Q: What does DFT-r2SCAN give for a substitutional Li impurity at the Ti site in Ti₂CN in I4₁/amd (an ordered alloy)?
A: The Bader charge of Li is 0.88 e, the magnetic moment of Li is 0 μB, the relaxation volume is -0.9 Å³, the shortest Li-C distance is 2.18 Å and the shortest Li-N distance is 2.19 Å.

Q: What does DFT-r2SCAN give for an interstitial Li atom in NiSi₂ in Fm3̄m?
A: The Bader charge of Li is 0.84 e, the magnetic moment of Li is 0 μB, the relaxation volume is 8.3 Å³, the shortest Li-Si distance is 2.42 Å and the shortest Li-Ni distance is 2.68 Å.

Q: What does DFT-r2SCAN give for S on O's site next to interstitial Li in β-Ga2O3 in C2/m (charge +1, on the O site with 3 Ga at 1.84 to 1.94 Å, atom: Li with 4 O at 1.77 to 2.18 Å and 3 Ga at 2.29 to 2.61 Å, part of the defect)?
A: The Bader charge of Li (ground state) is 0.82 e.

Q: What does DFT-r2SCAN give for an interstitial Li atom in Ta₄N₃ in I4/mmm (vacancy-ordered rock-salt structure)?
A: The Bader charge of Li is 0.71 e, the magnetic moment of Li is 0 μB, the relaxation volume is 6.9 Å³ and the shortest Li-Ta distance is 2.22 Å.